Calculated properties

compound, symmetry, system, method, remark, result
orthorhombic Al3Cu2CoZrHf2(110) surface, Amm2, 7.5 Å slab, r2SCAN+rVV10, -, D(E) averaged from about 0.2 eV below to about 0.2 eV above E_F 0.833 states/eV per atom
ScZr2Au6, C2/m, "(100) surface, 4.3 Å film", HSE06 hybrid DFT, -, D(E) averaged from about 0.2 eV below to about 0.2 eV above E_F 0.542 states/eV per atom
tetragonal Y-Nb-Ru compound YNb2Ru3(110) surface, P4/mmm, 4.4 Å slab, r2SCAN+SOC, -, D(E) averaged from about 0.2 eV below to about 0.2 eV above E_F 0.694 states/eV per atom
orthorhombic Ba-Sr-Pd compound Ba2SrPd(010) surface, Immm, 9.1 Å slab, GGA-PBEsol, -, D(E) averaged from about 0.2 eV below to about 0.2 eV above E_F 1.082 states/eV per atom
Sn4SbAs2, I-42m, "(101) surface, 10.5 Å film", DFT-LDA, -, D(E) averaged from about 0.2 eV below to about 0.2 eV above E_F 0.587 states/eV per atom
HfPt2, -, "(101) film, about 13 Å thick ({301} on the underlying tetragonal axes)", optB86b-vdW, -, D(E) averaged from about 0.2 eV below to about 0.2 eV above E_F 0.461 states/eV per atom
hexagonal Mg-Sc-Pd-Au compound Mg3Sc3Pd2Au(10-10) surface, P-62m, 12.4 Å slab, r2SCAN meta-GGA, -, D(E) averaged from about 0.2 eV below to about 0.2 eV above E_F 0.818 states/eV per atom
Ca5Mg4Y, P4/mmm, -, GGA-PBEsol, -, D(E) averaged from about 0.2 eV below to about 0.2 eV above E_F 1.185 states/eV per atom; modulus of rigidity (Hill average) 11.71 GPa; E_VRH 30.60 GPa; elastic tensor component C11 33.42 GPa; elastic tensor component C12 21.50 GPa; elastic tensor component C13 24.78 GPa
Hf2NbGa, P4/mmm, "(110) surface, 4.9 Å film", HISS, -, D(E) averaged from about 0.2 eV below to about 0.2 eV above E_F 0.892 states/eV per atom
tetragonal Ir-Co-Al compound IrCo4Al5, P4/mmm, -, GGA-PBEsol, -, D(E) averaged from about 0.2 eV below to about 0.2 eV above E_F 0.439 states/eV per atom; modulus of rigidity (Hill average) 121.0 GPa; E_VRH 303.1 GPa; elastic tensor component C11 318.7 GPa; elastic tensor component C12 158.8 GPa; elastic tensor component C13 134.5 GPa
tetragonal Hf-Zr-Sn compound HfZrSn(100) surface, P4/nmm, 8.2 Å slab, N12, -, D(E) averaged from about 0.2 eV below to about 0.2 eV above E_F 1.207 states/eV per atom
tetragonal Sc-Zn-Al compound Sc2ZnAl, P4/mmm, -, GGA-PBEsol, -, D(E) averaged from about 0.2 eV below to about 0.2 eV above E_F 0.628 states/eV per atom; average electron speed at the Fermi level 3.462 10⁵ m/s; modulus of rigidity (Hill average) 48.68 GPa; E_VRH 122.2 GPa; elastic tensor component C11 112.0 GPa; elastic tensor component C12 65.28 GPa
ZrTaC2 (zirconium tantalum carbide), -, "(010)-oriented slab, thickness ≈ 9 Å", GAM, -, D(E) averaged from about 0.2 eV below to about 0.2 eV above E_F 0.199 states/eV per atom
Ti-Mn-Ir compound Ti4MnIr, -, "(110)-oriented slab, ca. 8 Å thick, outermost iridium exchanged for cobalt", HSE06 hybrid DFT, -, D(E) averaged from about 0.2 eV below to about 0.2 eV above E_F 0.446 states/eV per atom
3R-CaGe2, R-3m, "(11-20) surface, 7.9 Å film", r2SCAN meta-GGA, -, D(E) averaged from about 0.2 eV below to about 0.2 eV above E_F 0.528 states/eV per atom
orthorhombic Pd-Au-Al compound PdAu2Al6(100) surface, Immm, 6.3 Å slab, r2SCAN meta-GGA, doubtful, D(E) averaged from about 0.2 eV below to about 0.2 eV above E_F 0.322 states/eV per atom
monoclinic ZrNbSe4 (zirconium niobium selenide), P2/m, "isolated sheet, number of layers: 2", r2SCAN+D3(BJ), -, D(E) averaged from about 0.2 eV below to about 0.2 eV above E_F 0.435 states/eV per atom
BaSrRhGe, R3m, -, GGA-PBEsol, -, D(E) averaged from about 0.2 eV below to about 0.2 eV above E_F 1.083 states/eV per atom; modulus of rigidity (Hill average) 7.58 GPa; E_VRH 20.52 GPa; elastic tensor component C11 63.51 GPa; elastic tensor component C12 33.98 GPa; elastic tensor component C13 5.46 GPa
Sr-Ag compound Sr2Ag, -, "(101)-oriented slab, thickness ≈ 10 Å", optB88-vdW, -, D(E) averaged from about 0.2 eV below to about 0.2 eV above E_F 0.828 states/eV per atom
VW5Mo6, Immm, "(001) surface, 19.9 Å film", BLYP, doubtful, D(E) averaged from about 0.2 eV below to about 0.2 eV above E_F 0.638 states/eV per atom
La5P4As, -, "(001)-oriented slab, t_film ≈ 11 Å, surface ∥ parent {110}_cubic, outermost La → Ce", r2SCAN meta-GGA, -, D(E) averaged from about 0.2 eV below to about 0.2 eV above E_F 0.333 states/eV per atom; electron spin polarization in an energy window around E_F 38.05 %; highest spin moment of any atom 0.996 μ_B
CoRhF6, R-3, "(11-20) surface, 7.4 Å film", GGA-PBEsol, -, D(E) averaged from about 0.2 eV below to about 0.2 eV above E_F 0.585 states/eV per atom; electron spin polarization in an energy window around E_F -93.81 %; highest spin moment of any atom 2.743 μ_B
Hf-Zn-In compound Hf3Zn2In, -, "(101)-oriented slab, ~12 Å slab cut parallel to {301} of the tetragonal parent structure, with Cu occupying the outermost Zn sites", HSEsol, -, D(E) averaged from about 0.2 eV below to about 0.2 eV above E_F 0.740 states/eV per atom
CrB-type VB(100) surface, -, 9.0 Å slab, HSE06 hybrid DFT, -, D(E) averaged from about 0.2 eV below to about 0.2 eV above E_F 0.389 states/eV per atom
La3IrAu, Cmcm, -, HSE06 hybrid DFT, -, D(E) averaged from about 0.2 eV below to about 0.2 eV above E_F 0.641 states/eV per atom
tetragonal Hf-Nb-Ag compound Hf2NbAg(110) surface, P4/mmm, 4.8 Å slab, HISS, -, D(E) averaged from about 0.2 eV below to about 0.2 eV above E_F 1.131 states/eV per atom
rhombohedral Pt-Au-Sn compound Pt2AuSn4(10-11) surface, R-3m, 11.3 Å slab, BEEF-vdW, -, D(E) averaged from about 0.2 eV below to about 0.2 eV above E_F 0.325 states/eV per atom
Pd4AuCu, -, "(110) film, about 12 Å thick", HSE06 hybrid DFT, -, D(E) averaged from about 0.2 eV below to about 0.2 eV above E_F 0.566 states/eV per atom
Ag7Cu2, P-3m1, "(10-11) surface, 9.7 Å film", GGA-PBEsol, -, D(E) averaged from about 0.2 eV below to about 0.2 eV above E_F 0.269 states/eV per atom
Zr2Co2Al, Immm, "(010) surface, 13.0 Å film", DFT-LDA, -, D(E) averaged from about 0.2 eV below to about 0.2 eV above E_F 0.870 states/eV per atom
La-Au-In compound LaAuIn, -, "(001)-oriented slab, ~12 Å thick, indexed on the ordered crystal's axes", HISS+SOC, -, D(E) averaged from about 0.2 eV below to about 0.2 eV above E_F 0.537 states/eV per atom
Ta-Fe-Co compound Ta2Fe3Co, -, "(10-10)-oriented slab, ~12 Å thick, indexed on the ordered crystal's axes", vdW-DF2, -, D(E) averaged from about 0.2 eV below to about 0.2 eV above E_F 1.339 states/eV per atom; electron spin polarization in an energy window around E_F -3.31 %; highest spin moment of any atom 1.636 μ_B